DFT results

compound  symmetry  case  method  formation energy with Fermi level in mid gap [eV]
Te2Se  P63mc  Br_Se, under the most favorable growth conditions for the defect  r2SCAN+rVV10 with HSE06 band edges  0.46